SnZn4O5 [R3m, No. 160] / r²SCAN (remark: doubtful: it includes the strain energy of another functional's geometry) / ΔHf -1.48 eV/atom
LiSb3O8 [P21/c, No. 14], pressure: 3 GPa / GGA-PBEsol / calculated bandgap 1.26 eV
ZnSiO3 [C2/m, No. 12] / GGA-PBE / a-axis length 12.31 Å / b 2.855 Å / c 5.818 Å / ρ 4.775 g cm⁻³ / nearest-neighbor distance averaged over all atoms 1.776 Å / cell angle beta (conventional cell) 105.8 deg [measured: ZnSiO3 (amorphous): density = 3.86 g/cm³ (glass)]
Nd3Tl [Pm-3m, No. 221] / r²SCAN / magnetization M 2.90 μB/atom